DFT results

compound; symmetry; case; observed; method; remark; result
chalcopyrite copper aluminum sulfide(110) slab; -; film thickness 7.6 Å; -; PW91+U; -; CBM depth below vacuum 3.8 eV
Si₂Sn(101) slab; No. 141; H-capped slab of thickness 12.0 Å; -; AM05; -; CBM depth below vacuum 3.6 eV
vanadium monoselenide(112̄0) slab; No. 194; film thickness 7.3 Å; -; r²SCAN+rVV10; "not the ground state; doubtful"; vacuum work function 4.4 eV
rhombohedral aluminium carbide(112̄0) slab; -; film thickness 6.7 Å; -; HSE06+D3(BJ); -; ionisation energy 5.2 eV
AgGeN₄Sc₂; No. 187; molybdenum-on-scandium substitution (Mo_Sc), site fraction 1/8; -; PET-MAD-S 1.6 (machine-learned potential); -; substitution energy E_sub 2.4 eV
NbSi₄W(010) slab; No. 11; film thickness 4.6 Å; -; PBEsol; -; "avg. NN distance rNN 2.538 Å; film thickness measured between the outermost atomic centers 2.720 Å; shortest interatomic distance d_min 2.515 Å"
KSbSe₂(001) slab; No. 13; film thickness 12.5 Å; -; r2SCAN; -; ionisation energy 5.0 eV
AlSi₃W₂; No. 99; germanium-on-silicon substitution (Ge_Si) (next to 4 Al, 1 Si and 5 W), site fraction 1/12; -; PBEsol; doubtful: it includes the strain energy of another functional's geometry; substitution energy E_sub 0.5 eV
AlCuNi₂(110) slab; No. 25; film thickness 4.2 Å; -; PBE; -; calculated Eg 0.0 eV
Ba2WTeO8; I-4; -; -; PBE; -; "density ρ 5.627 g cm⁻³; avg. NN distance rNN 1.978 Å; cell length a 5.723 Å; c 12.87 Å; mean W–neighbor distance (4 nearest neighbors) 1.796 Å"
As₃Ca₂CsRb₄(100) slab; No. 139; film thickness 8.2 Å; -; PBE; -; surface formation energy 0.3 J/m²
wurtzite gallium(III) phosphide(112̄0) slab; -; film thickness 5.8 Å; GaP (F-43m): surface energy 2.6 J/m² (single crystal, (100) face, indentation bend fracture); MACE-MPA-0 (machine-learned potential); -; surface formation energy 0.6 J/m²
In₃PSb₂; No. 156; neutral antisite antimony on the phosphorus sublattice (Sb_P), 24 atoms per supercell, pure elements as reference; -; PBEsol; doubtful: it includes the strain energy of another functional's geometry; E_form -0.2 eV
disilver fluoride; No. 164; boron-on-fluorine substitution (B_F), site fraction 1/9; -; LDA; -; substitution energy E_sub 5.3 eV
ordered MoSe₀.₇₅S₁.₂₅; No. 8; -; -; HSE06@PBE; -; "calculated widest DOS gap near the Fermi level EF 1.317 eV; calculated gap between the highest occupied and lowest unoccupied levels 1.317 eV"
NbS₂Se₂W; No. 187; arsenic-on-selenium substitution (As_Se), with 25% arsenic; -; PBE+D3(BJ); -; "cell length a 3.212 Å; c 12.72 Å; mean dopant–neighbour distance over the 3 closest atoms 2.779 Å; relative change in volume per atom -1.113 %"
Sn2Si3Ge5; Cm; neutral Ge-on-Si antisite (site 1 of 2), 30-atom cell; -; r2SCAN; -; "average outward breathing displacement of the defect's nearest neighbours 0.042 Å; maximum host-atom displacement Δr_max 0.043 Å"
C₄VZr₃; No. 221; tantalum-on-vanadium substitution (Ta_V), site fraction 1/4; -; r2SCAN; -; substitution energy E_sub -1.7 eV
aluminum antimonide(110) slab; No. 63; film thickness 16.7 Å; -; PBEsol; -; "avg. NN distance rNN 2.765 Å; film thickness measured between the outermost atomic centers 15.48 Å; shortest interatomic distance d_min 2.712 Å"
GaInSSe; No. 160; -; -; SevenNet-0+D3(BJ) (machine-learned potential); -; lowest zone-center optical phonon frequency (negative if imaginary) 34.05 1/cm
nickel monosilicide(010) slab; No. 59; film thickness 4.9 Å; NiSi (Pnma): work function 4.82 eV; r2SCAN; -; vacuum work function 4.6 eV
GeO₄Pb(010) slab; No. 65; film thickness 13.7 Å; -; r2SCAN; -; ionisation energy 7.7 eV
CaInPd₂Sr; No. 9; -; -; r2SCAN; -; "DOS near EF (about ±0.4 eV) 0.417 states/eV per atom; formation energy referenced to the C2/c phases of Sr₂Pd₂In and Ca₂Pd₂In 7.608 meV per atom"
C₂TiV; No. 123; manganese-on-titanium substitution (Mn_Ti), site fraction 1/8; -; PBEsol; -; "DOS near EF (about ±0.4 eV) 0.427 states/eV per atom; degree of spin polarisation around EF -0.70 %; cell spin magnetic moment 1.882 μB; maximum site-projected spin moment 1.657 μB"
MoS₈SnW₂; No. 156; neutral vacant sulfur site (Va_S) (site 6 of 8), supercell of 36 atoms; -; PBE+D3(BJ); -; "average outward breathing displacement of the defect's nearest neighbours 0.027 Å; maximum host-atom displacement Δr_max 0.112 Å"
Ti2Ga; P63/mmc; -; -; PBEsol; -; DOS near EF (about ±0.2 eV) 1.155 states/eV per atom
SnGe; Pm; P substituting for Ge (next to 2 Ge and 2 Sn), 6.25% P; -; PBEsol; -; "cell length a 6.054 Å; cell length b 4.363 Å; c 8.605 Å; mean dopant–neighbour distance over the 4 closest atoms 2.556 Å; relative change in volume per atom -0.309 %"
MoSe₆Te₂W₃; No. 156; antimony-on-tungsten substitution (Sb_W) (site 1 of 3), site fraction 1/9; -; rev-vdW-DF2; -; "cell length a 3.380 Å; c 26.91 Å; mean dopant–neighbour distance over the 6 closest atoms 2.887 Å; relative change in volume per atom 2.202 %"
Cu2InAlO4; P-3m1; -; -; MACE-MPA-0 (machine-learned potential); -; formation enthalpy -1.6 eV atom⁻¹
willemite-II silicon nitride; -; oxygen-on-nitrogen substitution (O_N), site fraction 1/16; -; r2SCAN; -; "cell length a 6.459 Å; mean dopant–neighbour distance over the 3 closest atoms 1.817 Å; relative change in volume per atom 0.798 %"
Cs₂Se₃(100) slab; No. 36; film thickness 4.1 Å; -; PBE0@PBE; -; CBM depth below vacuum 2.4 eV
lonsdaleite (carbon); -; (101̄0) surface plane, H-capped slab of thickness 8.7 Å; -; revPBE; doubtful: it includes the strain energy of another functional's geometry; surface formation energy with respect to the bulk and H₂ molecules -0.588 J/m²